Computed values

luzonite-type InGa₃P₄ | r²SCAN | shear elastic modulus: 50 GPa | Young's modulus of elasticity: 124 GPa
CuMgGaTe3 in Cm | r2SCAN+rVV10 | V/N: 29.0 A^3/atom
Be₂Ge₂As₃P in C2 | HSE | V/N: 19.1 A^3/atom
TiSn₂O₄ in P4₂/mbc | r2SCAN+rVV10 | CB to CB+1 separation ΔE at the CBM k-point: 0.15 eV | smallest energy separation to the next band among states near the valence band maximum: 0.00 eV | hole effective mass in the lightest direction: 1.00 m₀ | largest principal effective mass of holes: 1.58 m₀ | energy separation between the VBM and the opposite-spin valence band edge: 0.00 eV | VB1–VB2 splitting at the VBM: 0.28 eV